## AgPd2Ca2 (Immm, orthorhombic)
DFT-r2SCAN results
average QTAIM atomic volume of Ca: 14.4 Å3
average QTAIM atomic volume of Pd: 27.2 Å3
average QTAIM atomic volume of Ag: 25.9 Å3

## V2O5 (P21/c, monoclinic)
r2SCAN+rVV10 results
average QTAIM atomic volume of V: 7.1 Å3
average QTAIM atomic volume of O: 14.3 Å3

## KHo(SO4)2·H2O (P21/c, monoclinic)
DFT-r2SCAN results
average QTAIM atomic volume of K: 20.3 Å3
average QTAIM atomic volume of Ho: 12.6 Å3
average QTAIM atomic volume of H: 2.0 Å3
average QTAIM atomic volume of S: 3.4 Å3
average QTAIM atomic volume of O: 15.4 Å3

## SmNiZn (P-62m)
DFT-r2SCAN results
average QTAIM atomic volume of Sm: 18.7 Å3
average QTAIM atomic volume of Ni: 18.5 Å3
average QTAIM atomic volume of Zn: 17.5 Å3

## Ta4Nb4Tc (I4/mmm)
DFT-r2SCAN results
average QTAIM atomic volume of Ta: 17.6 Å3
average QTAIM atomic volume of Nb: 16.9 Å3
average QTAIM atomic volume of Tc: 19.3 Å3

## Ca5Si2O11C (P21/c, monoclinic)
DFT-r2SCAN results
average QTAIM atomic volume of Ca: 11.7 Å3
average QTAIM atomic volume of Si: 2.8 Å3
average QTAIM atomic volume of C: 3.3 Å3
average QTAIM atomic volume of O: 15.7 Å3

## Zn3BaSb3 (P63/m, hexagonal)
r2SCAN+rVV10 results
average QTAIM atomic volume of Ba: 26.8 Å3
average QTAIM atomic volume of Zn: 18.8 Å3
average QTAIM atomic volume of Sb: 38.0 Å3

## SrAgZn2Sn (Imm2)
DFT-r2SCAN results
average QTAIM atomic volume of Sr: 20.1 Å3
average QTAIM atomic volume of Ag: 24.0 Å3
average QTAIM atomic volume of Zn: 19.9 Å3
average QTAIM atomic volume of Sn: 30.2 Å3